DFT results

Formula, Symmetry, Case, Method, ΔE_f [eV]
Sc4IrPt2Zn, R-3m, "neutral Sc vacancy (8-fold site), 32-atom cell, from the pure elements", SevenNet-0 (machine-learned potential), 1.60